Computed values

Crystal  Symmetry  Case  Theory  Result
orthorhombic chromium monoboride  -  -  DFT (LDA)  average DOS within approximately ±0.2 eV of the Fermi level 0.644 states/eV per atom; average Fermi velocity 3.518 10⁵ m/s
CeAu2Al  Fm-3m  -  DFT-r2SCAN  average DOS within approximately ±0.2 eV of the Fermi level 0.772 states/eV per atom; spin polarization P close to the Fermi level 38.92 %; largest local spin magnetic moment μ_spin 0.842 Bohr magnetons
ScHfIrCu  F-43m  -  DFT-r2SCAN  average DOS within approximately ±0.2 eV of the Fermi level 0.625 states/eV per atom; average Fermi velocity 4.283 10⁵ m/s; direction-averaged Drude plasma frequency 4.408 eV; ρ_0λ averaged over transport directions 11.61 10⁻¹⁶ Ω m²
Ba2CuZn  R3m  at 4.5 GPa  rev-vdW-DF2  average DOS within approximately ±0.2 eV of the Fermi level 0.881 states/eV per atom; average Fermi velocity 3.514 10⁵ m/s
HfTa2  P-6m2  on the lattice of HfZr2  DFT-r2SCAN  average DOS within approximately ±0.2 eV of the Fermi level 1.151 states/eV per atom; average Fermi velocity 3.477 10⁵ m/s; direction-averaged Drude plasma frequency 4.369 eV; basal-plane Drude plasma energy ħω_p 4.863 eV; c-axis unscreened plasma energy 3.155 eV; ρ_0λ averaged over transport directions 10.66 10⁻¹⁶ Ω m²
VGe2  I4/mmm  -  rev-vdW-DF2  average DOS within approximately ±0.2 eV of the Fermi level 0.447 states/eV per atom; average Fermi velocity 4.693 10⁵ m/s
Ta3W  Cmcm  on the lattice of V3W  DFT (LDA)  average DOS within approximately ±0.2 eV of the Fermi level 0.811 states/eV per atom
ZrV2C2  Immm  -  r2SCAN+SOC  average DOS within approximately ±0.2 eV of the Fermi level 0.365 states/eV per atom
Ti2VMoN2  Imm2  -2% uniaxial strain along [001]  DFT-HSE06  average DOS within approximately ±0.2 eV of the Fermi level 0.415 states/eV per atom; energy relative to the unstrained structure 2.885 meV atom⁻¹; uniaxial normal stress (compression negative) -4.142 GPa
LuHCl  R-3m  -  DFT-r2SCAN  average DOS within approximately ±0.2 eV of the Fermi level 0.137 states/eV per atom
rutile tantalum dioxide  P4_2/mnm  -  DFT-HSE06  average DOS within approximately ±0.2 eV of the Fermi level 0.249 states/eV per atom
Hf3TiC4  P4/mmm  -  DFT-PBEsol  average DOS within approximately ±0.2 eV of the Fermi level 0.149 states/eV per atom; G_VRH 187.6 GPa; VRH Young's modulus 449.9 GPa; elastic tensor component C11 492.6 GPa; elastic tensor component C12 148.4 GPa; elastic tensor component C13 104.7 GPa